{"compound": "Si(001) surface with a 2×1 surface unit cell and Cl termination", "system": "reaction P(SiH3)3(g) + Cl* → P(SiH3)2* + SiH3Cl(g) (exchange with a surface group; the two bonds swap partners) at a surface Ge atom next to Ge, 2.36 nm² cell", "method": "transition-state theory on ωB97M-V//r2SCAN+rVV10", "remark": "not checked against measurements", "log10 of the reaction rate per free site in s⁻¹ from the gas at 1 Torr and 400 °C": -5.7, "log10 of the reaction rate per free site in s⁻¹ from the gas at 1 Torr and 600 °C": -4.6, "log10 of the reaction rate per free site in s⁻¹ from the gas at 1 Torr and 800 °C": -4.0, "log10 of the reaction rate per free site in s⁻¹ from the gas at 1 Torr and 1000 °C": -3.5, "base-10 logarithm of the rate constant (s⁻¹) at 400 °C, with the adsorbed state as the initial state": 3.0, "base-10 logarithm of the rate constant (s⁻¹) at 600 °C, with the adsorbed state as the initial state": 4.5}
{"compound": "Σ15 (5-12)[11-2] symmetric tilt grain boundary in fcc Al", "method": "DFT (PBEsol)", "remark": "not checked against measurements", "work of separation [J m⁻²]": 1.80}